DFT results

Ag2SnAsP (space group P2/c) (2 + 2 superlattice) was studied in r2SCAN, where its mean distance from P to its 7 nearest neighbours equals 2.715 Å and its mean distance from As to its 7 nearest neighbours equals 2.792 Å.